At the r2SCAN level, Sr<sub>2</sub>PtCuGa<sub>4</sub> (No. 38) shows an imaginary dielectric function ε<sub>2</sub> (interband only) at 3 eV of 11 and an imaginary dielectric function ε<sub>2</sub> (interband only) at 5 eV of 5.0.
At the r²SCAN+U level, Mn<sub>2</sub>VO<sub>3</sub>(PO<sub>4</sub>) (No. 8) shows an electron DOS effective mass of 3.2 m0, a N<sub>c</sub> at 300 K of 1.4e+20 per cm³, an energy separation to the next conduction band of the same spin of 0.28 eV, a ΔE from CBM to opposite-spin CBM of 0.48 eV, an effective mass (holes) of 2.4 m0 and a hole DOS mass m<sub>dh</sub> of 3.1 m0.
According to r²SCAN+U, Li<sub>4</sub>Ti<sub>3</sub>V<sub>3</sub>Sb<sub>2</sub>O<sub>16</sub> (No. 1) has a NN V–O separation of 1.77 Å, a NN Ti–O separation of 1.85 Å, a NN Li–O separation of 1.92 Å and a NN Sb–O separation of 2.03 Å.
According to r2SCAN, Ti<sub>3</sub>WIr<sub>2</sub> (No. 123) (remark: elastically unstable) has an elastic tensor component C<sub>11</sub> of 252 GPa, an elastic tensor component C<sub>12</sub> of 272 GPa, an elastic tensor component C<sub>13</sub> of 157 GPa, an elastic tensor component C<sub>33</sub> of 374 GPa, an elastic tensor component C<sub>44</sub> of 89.1 GPa and an elastic tensor component C<sub>66</sub> of 94.2 GPa.
At the r2SCAN level, Fe4SnP12 (Im-3) shows a size of the spin moment per iron atom with spin-orbit interaction included of 0.69 Bohr magnetons.
According to r²SCAN+rVV10, K2NdErTe4 (P2/m) has a NN Er–Te separation of 3.08 Å, a NN Nd–Te separation of 3.16 Å and a NN K–Te separation of 3.45 Å.
At the HSE06 level, Rb<sub>2</sub>Cu<sub>3</sub>ZnF<sub>12</sub> (No. 166) shows a theoretical VBM–CBM gap of 0.0 eV.
At the r2SCAN level, VAs (P-6m2) shows an imaginary dielectric function ε<sub>2</sub> (interband only) at 0.5 eV of 41, an imaginary dielectric function ε<sub>2</sub> (interband only) at 0.75 eV of 47, an imaginary dielectric function ε<sub>2</sub> (interband only) at 1 eV of 46, an imaginary dielectric function ε<sub>2</sub> (interband only) at 1.25 eV of 32, an imaginary dielectric function ε<sub>2</sub> (interband only) at 1.5 eV of 25 and an imaginary dielectric function ε<sub>2</sub> (interband only) at 2 eV of 20.
At the r2SCAN level, CaAu<sub>6</sub>Sb<sub>2</sub> (No. 12) shows a calcium 3d density of states at the Fermi energy per eV per calcium atom of 0.20, a gold 5d density of states at the Fermi energy per eV per gold atom of 0.081, an antimony 5s density of states at the Fermi energy per eV per antimony atom of 0.039 and an antimony 5p density of states at the Fermi energy per eV per antimony atom of 0.61.
At the r2SCAN level, CaRhSi (P21/c) shows a principal EFG component V<sub>zz</sub> at the Si site of -3.71 ×10²¹ V/m² and a Si quadrupolar asymmetry parameter η<sub>Q</sub> of 0.80.
At the r2SCAN level, LiMg2ScS4 (P2/m) shows a m<sub>h</sub>* at 10° from [101] of 0.72 m0, a m<sub>h</sub>* at 10° from [10−1] of 1.0 m0 and a m<sub>h</sub>* along b of 1.4 m0.
At the r2SCAN level, Zr3GeN (Cmcm) shows an elastic tensor component C<sub>44</sub> of 89.0 GPa, an elastic tensor component C<sub>55</sub> of 122 GPa and an elastic tensor component C<sub>66</sub> of 132 GPa.
At the r2SCAN level, Nb<sub>2</sub>Mn<sub>3</sub>Co (No. 194) shows a mean net atomic charge of Nb from Bader analysis of 0.72 e, a mean net atomic charge of Mn from Bader analysis of -0.21 e and a mean net atomic charge of Co from Bader analysis of -0.82 e.
According to r2SCAN, ZrTiCo (No. 129) has a zirconium 4d density of states at the Fermi energy per eV per zirconium atom of 0.82, a titanium 3d density of states at the Fermi energy per eV per titanium atom of 0.63 and a cobalt 3d density of states at the Fermi energy per eV per cobalt atom of 0.58.
According to r2SCAN, CeMnGe (No. 129) has a magnetization M of 0.0 μB per atom.
According to r2SCAN, CaAuAl6 (P4/mmm) has a principal EFG component V<sub>zz</sub> at the Ca site of 1.17 ×10²¹ V/m², a Ca quadrupolar asymmetry parameter η<sub>Q</sub> of 0.00, an unsigned quadrupole coupling constant (QCC) of Ca of 1.16 MHz and a Ca NQR frequency ν<sub>NQR</sub> (highest line) of 0.248 MHz.
At the r2SCAN level, MgTiPt<sub>4</sub>Zn<sub>2</sub> (No. 123) shows an absorption cross section per particle volume (C<sub>abs</sub>/V) for a small sphere immersed in water, 400 to 700 nm of 13 μm²/μm³ and an absorption cross section per particle volume (C<sub>abs</sub>/V) for a small sphere immersed in water, 700 to 1350 nm of 5.7 μm²/μm³.
According to r2SCAN, ZnGa<sub>6</sub>Al (No. 38) has a (ρλ)_max (worst transport axis) of 10.5 ×10⁻¹⁶ Ω m².
At the r2SCAN level, Nb<sub>2</sub>CuSb<sub>3</sub> (No. 115) shows an incompressibility of 129 GPa.
According to HSE06, MnSn<sub>2</sub>O<sub>6</sub> (No. 136) has a theoretical VBM–CBM gap of 2.4 eV.
At the HSE06 level, RhPd<sub>2</sub>Cu (No. 160) shows a theoretical VBM–CBM gap of 0.0 eV.
According to r2SCAN, Sc4MgRh2Zn (R-3m) has a CIE L* of 67, a color coordinate a* of 3, a colour coordinate b* of -4 and a C* (CIELAB color) of 5.
According to r2SCAN, Ba<sub>2</sub>F<sub>5</sub> (No. 72) has a F–F nearest-neighbor distance of 2.46 Å and a NN Ba–F separation of 2.61 Å.
According to r²SCAN+rVV10, BaAl<sub>4</sub>Se<sub>7</sub> (No. 7) has an effective hole mass along a direction 10° from the a axis of 1.6 m0, a m<sub>h</sub>* along b of 1.9 m0 and a hole effective mass at 10° from the c* axis of 6.3 m0.
According to r2SCAN, Y<sub>3</sub>Pt<sub>4</sub>Ge<sub>13</sub> (No. 161) has an Y 4d PDOS per atom integrated over occupied states of 2.1, an Y 4d-band center vs. E<sub>F</sub> (occupied states) of -3.83 eV, a Pt 5d PDOS per atom integrated over occupied states of 8.9, a Pt 5d-band center vs. E<sub>F</sub> (occupied states) of -4.69 eV, a Ge 4s PDOS per atom integrated over occupied states of 1.5 and a Ge 4s-band center vs. E<sub>F</sub> (occupied states) of -8.85 eV.
According to r2SCAN, Rh<sub>5</sub>Pt<sub>3</sub> (No. 65) has an optical reflectivity R at 450 nm of 77 %, an optical reflectivity R at 550 nm of 80 %, an optical reflectivity R at 633 nm of 81 % and an optical reflectivity R at 650 nm of 81 %.
At the r2SCAN level, Pu<sub>3</sub>O<sub>5</sub>N (No. 15) shows a DOS at E<sub>F</sub> with SOC of 0.24 per eV per atom.
At the r2SCAN level, TaMnGe (No. 189) shows a magnetization of 0.21 T and a spin polarization ratio at the Fermi level of -22 %.
At the r²SCAN shifted to the HSE06 gap level, Li<sub>4</sub>BaAs<sub>2</sub> (No. 166) shows an ordinary refractive index at 589 nm of 3.55 and a n<sub>c</sub>(589 nm) of 4.20.
According to r2SCAN, Ba<sub>5</sub>La (No. 8) has a magnetization M of 0.1 μB per atom.
At the r²SCAN+U+rVV10 shifted to the HSE06 gap level, CaVBr<sub>4</sub> (No. 12) shows a refractive index n (λ → ∞) of 1.85, an ε<sub>∞</sub> of 3.42, an index of refraction n for 589 nm light of 1.89, a Δn (long-wavelength limit) of 0.047, a Δn at 589 nm of 0.052 and a V<sub>d</sub> of 34.
According to r2SCAN, WFeRh<sub>2</sub> (No. 139) has a mean W Bader volume of 13.9 Å3, a mean Fe Bader volume of 10.5 Å3 and a mean Rh Bader volume of 15.4 Å3.